First-principles data

gaseous AuCl(N2), name: chloro(dinitrogen)gold by ωB97X-D3(BJ) -> Hirshfeld partial charge on gold 0.24 e, Hirshfeld partial charge on chlorine -0.34 e, Hirshfeld charge on the dinitrogen ligand 0.10 e
Al8Mo3 (C2/m, monoclinic), Mo_i center, lattice parameter β = 101 deg by r²SCAN (remark: this method missed its lab check on diffusion in compounds; its lowest form is Mo on Al's site plus Al interstitial; a lower path may exist) -> activation energy for migration along [100] 0.96 eV, activation energy for diffusion along a (formation + migration), stoichiometric crystal at 300 °C 6.62 eV, energy of the saddle point for a-axis diffusion above the unreconstructed defect configuration 0.67 eV, migration barrier along b 0.83 eV, activation energy for diffusion along b (formation + migration), stoichiometric crystal at 300 °C 6.50 eV, transition-state energy for migration along the b axis, referenced to the unreconstructed defect 0.54 eV
gas-phase dissociation SnMe(OMe)3⁻ → SnMe(OMe)2 + OCH3⁻ by ωB97M-V//ωB97X-D3(BJ) (remark: not checked against measurements) -> D(0 K) 2.38 eV
HBr attack on a Hf(OH)3-OHf(OH)3 cluster representing HfO2 with Hf–O bond rupture in aqueous medium, via initial addition of the incoming ligand to the metal, 1 M etchant as a preformed complex, 3 added explicit waters by PBE0-D3(BJ)/SMD//B3LYP-D4 (remark: this method missed its lab check; the metal has fewer neighbors than in many solids, so may react far more easily than its film; the metal may hold too few waters; ωB97M-V's barriers on metals are below measured ones; forms with a further bridge, which can be much lower, were left out) -> maximum Gibbs energy rise from the reactants or any minimum to a later transition state at 25 °C 49.3 kJ/mol, base-10 logarithm of the per-bond Eyring rate in s⁻¹ at 25 °C and a pre-associated etchant concentration of 1 mol L⁻¹ 4.2
the aqueous cleavage of the Si-O bond of Si(OSiH3)2(CH3)-OSiH3 (a cluster model of a low-k organosilicate) by water (helped by NH4⁺), 3 further explicit waters, etchant at 1 mol/L, associative path by B3LYP-D4/C-PCM (remark: this method missed its lab check) -> Gibbs free energy increase at 25 °C between the two points that define the ωB97M-V barrier 127.0 kJ/mol
monoclinic hafnia, interstitial palladium (Pd_i) diffusion, path: the lowest for long-range travel within one plane, charge +2 by r²SCAN (remark: not checked against measurements) -> ΔP_min, lowest principal value of the transition-state elastic dipole tensor less the orientational average of the ground-state one (P > 0 for expansion) -4.6 eV, middle eigenvalue of ΔP = P_saddle − ⟨P_ground state⟩, with ⟨ ⟩ the average over orientations (positive for lattice expansion) 10.8 eV, largest eigenvalue of ΔPij = Pij(saddle) − ⟨Pij(ground state)⟩ averaged over orientations (positive for lattice expansion) 32.4 eV
Ir adatom on Rh(110) by transition-state theory on r2SCAN+rVV10 with PBEsol's prefactor (remark: this method missed its lab check on barriers; functionals disagree on its spin; the slab's magnetism may be an artefact) -> single-path hopping rate in the second most favorable direction at 25 °C 5.7e-20 s⁻¹, single-path hopping rate in the second most favorable direction at 100 °C 1.2e-13 s⁻¹, single-path hopping rate in the second most favorable direction at 250 °C 1.8e-06 s⁻¹, single-path hopping rate in the second most favorable direction at 400 °C 0.018 s⁻¹
amorphous phase of In-Ga-Zn-O with 1:2:1 cation stoichiometry, O atom (bonded to 1 In and 2 Ga; 3.63 Å from the defect) (the higher in shift of 2 such) at an O vacancy holding two H (charge 0; as two H on metals; the missing O was bonded to 1 Ga and 3 Zn; nearest metals Zn at 1.7 Å, Zn at 1.9 Å, Zn at 1.9 Å, Ga at 2.4 Å and In at 3.5 Å) by r²SCAN (remark: not checked against measurements; a learned potential made the glass; includes a lasting rearrangement of the glass; with the core hole its sign may differ) -> initial-state O 1s core-level binding energy shift relative to the O average in the defect-free film 0.15 eV, ΔEB(O 1s, initial state) with respect to the same site in the defect-free cell 0.04 eV